amorphous SiO$_{2}$ terminated with free OH groups at 1.4 per nm², etch step (*O)SiF3 + HF(g) → *OH + SiF4(g) (HF breaking the last Si-O back bond, with a neighbouring group of the surface as the proton's relay; once the site has reacted with 2 HF), scission of the 1.59 Å bond at the Si with starting bonds Si-F 1.56, 1.57, 1.58 Å and Si-O 1.59 Å, in-plane cell area 1.45 nm² / r²SCAN+rVV10 (remark: this method missed its lab check on barriers; a higher saddle may lie on the way; one patch of a glass that a learned potential made; one site of one small amorphous model; the saddle covers only a later part of the step; the saddle covers only part of the step; the surface is metastable, as it has a lower form) / reverse activation energy relative to the adsorbed products: 1.81 eV
pristine InAs(110), etch step *In + *AsH2 + HBr(g) → *In-Br + AsH3(g) (HBr turning AsH2 into AsH3; once the site has reacted with 2 HBr), 1.57 nm² slab model / r²SCAN+rVV10 (remark: not checked against measurements; a higher saddle may lie on the way; a lower path may exist; the saddle covers only a later part of the step; the saddle covers only part of the step) / reverse activation energy relative to the adsorbed products: 0.48 eV
hydroxylated anatase TiO$_{2}$(001) surface with a terminal OH density of 4.7 nm⁻², reaction O-H* + SiMe3(NMe2) → O-SiMe3* + HNMe2 (first ligand exchange), lateral cell area of 1.28 nm² / RPBE//r²SCAN+rVV10 (remark: r2SCAN+rVV10 missed its lab check on barriers; a barrierless path may exist; a higher saddle may lie on the way; a lower path may exist; the saddle covers only a later part of the step; the saddle covers only part of the step) / reverse activation energy from the adsorbed products: 1.50 eV
an O vacancy near the interface of GeO2 on Ge(001), 1.9 Å into the amorphous GeO2 from interface 1, total charge 0, reaction: Ge-Ge + HF → Ge-F + H-Ge / HSE06 (remark: one path at one site in one model; the products have a lower arrangement; not checked against measurements) / reverse reaction barrier: 1.38 eV / reaction energy, ΔE: 0.50 eV
Si(111), with one H on each top Si atom, etch step (*Si)GeCl3 + Cl(g) → *Si• + GeCl4(g) (Cl• breaking the last Ge-Si back bond, from the Ge side), 1.15 nm² cell / rev-vdW-DF2//r²SCAN+rVV10 (remark: r2SCAN+rVV10 missed its lab check on barriers; its electronic state is in doubt; semilocal DFT tends to lower or remove radicals' barriers) / reverse activation energy from the adsorbed products: 0.92 eV
near-interface Si dangling bond with two Si and one Ge back-bonds in the HfO$_{2}$/SiO$_{2}$/Si-strained Si$_{0.75}$Ge$_{0.25}$(001) stack, 0.4 Å into the Si0.75Ge0.25 from interface 1, the upper (001) face of Si0.75Ge0.25 against SiO2, total charge -1, reaction: Si-H → H in one of that atom's back bonds / r2SCAN (remark: one path at one site in one model; the bonds that change differ from those named; the same calculation in HSE06 missed its lab check) / reverse reaction barrier: 0.32 eV
gallium dangling bond back-bonded to three nitrogen atoms near the interface of SiO$_{2}$ on polar Al$_{0.25}$Ga$_{0.75}$N faces, 0.6 Å into the Al0.25Ga0.75N from interface 1, the metal face, (0001), of Al0.25Ga0.75N against SiO2, total charge 0, reaction: among the atoms of Ga-H + HF, a step that breaks Ga-H and F-H and forms Al-F and H-H / HSE06 (remark: one path at one site in one model; a more direct path may be much lower; an end point may not be fully relaxed; not checked against measurements) / reverse reaction barrier: 0.65 eV
bare Ge(100) showing the p(2×2) buckled-dimer structure, reaction ZrCp(NMe2)3 → Zr(C5H5)(NMe2)2* + NMe2* (dissociative adsorption), lateral cell area of 1.28 nm² / RPBE//r²SCAN+rVV10 (remark: r2SCAN+rVV10 missed its lab check on barriers; a higher saddle may lie on the way; the saddle covers only a later part of the step; the saddle covers only part of the step) / activation energy of the reverse reaction: 0.23 eV
near-interface Si dangling bond with three Si back-bonds at HfO$_{2}$/Si(001), 0.7 Å into the Si from interface 2, the lower (001) face of Si against HfO2, total charge 0, reaction: Si-Cl + H2O → Si-OH + HCl / HSE06 (remark: one path at one site in one model; an end point may not be fully relaxed; the path dips below its end; not checked against measurements) / reverse reaction barrier: 1.21 eV / reaction energy, ΔE: -0.28 eV
pristine bixbyite Y$_{2}$O$_{3}$(111) surface, ligand transfer O* + SO2Cl2 → O-SO2Cl* + Cl*, which hands Cl to a top Y atom (originally bonded to 5 O), A = 1.94 nm² per surface cell / RPBE//r²SCAN+rVV10 (remark: not checked against measurements; a barrierless path may exist; a higher saddle may lie on the way; the saddle covers only a later part of the step; the saddle covers only part of the step) / activation energy of the reverse reaction: 1.32 eV
pristine GaAs(110), etch step *GaCl2 + Cl2(g) → *GaCl2-Cl + Cl (on 1 As), where Cl is shared with Ga (Cl2 splitting its Cl-Cl bond; once the site has reacted with 2 Cl2), 1.35 nm² slab model / rev-vdW-DF2//r²SCAN+rVV10 (remark: not checked against measurements; a barrierless path may exist; a higher saddle may lie on the way; a lower path may exist; the molecule first splits at other atoms; the saddle covers only a later part of the step; the saddle covers only part of the step) / reverse barrier height: 0.15 eV
clean InN(0001) surface with indium adatoms in a (2×2) arrangement, reaction CH4(g) → CH3* + H* (dissociative adsorption; CH3 goes to the In rest atom and H to the In adatom) at an adatom and the nearest rest atom (bare In and bare In), lateral cell area of 1.30 nm² / HSE06-D3(BJ)//r²SCAN+rVV10 (remark: r2SCAN+rVV10 missed its lab check on barriers; its electronic state is in doubt; the path was followed in a higher electronic state) / activation energy of the reverse reaction: 1.86 eV